First-principles data

compound	symmetry	system	experimental value	functional	electron affinity [eV]
Al2O3(010) slab	P2_1/c	18.0 Å thick layer	Al2O3 (phase not stated): electron affinity 1.35 eV	PBEsol	4.23
Li2ZnGeO4(110) slab	Pmn2_1	8.2 Å thick layer	-	HISS	1.97
RhSeI	P2_1/m	sheet, number of layers: 2	-	r2SCAN	4.16
PdF3(10-10) slab	P321	6.3 Å thick layer	-	r2SCAN	8.03